First-principles data

r2SCAN+rVV10 run on orthorhombic KCu2I3 (Cmcm) finished: calculated E_gap = 2.71 eV